Formula; Case; Functional; Remark; Result
gaseous Zr(SiMe3)(OMe)3; name: trimethoxo(trimethylsilyl)zirconium; ωB97M-V//ωB97X-D3(BJ); "not checked against measurements; the ion is at best metastable; a dipole-bound anion wouldn't show in this basis"; adiabatic electron affinity -0.05 eV
bare Pd(111); ordered monolayer of the carboxylic acid C7H6O2 (R-COOH → RCOO* + ½ H2, R = phenyl), 4.36 molecules per nm², 2 per cell; optB88-vdW on rev-vdW-DF2 geometries; "this kind of calculation missed its lab check; r2SCAN+rVV10's magnetism here may be an artefact; such changes were mostly too negative; noisy by about 0.05 eV"; change in work function on coating -1.52 eV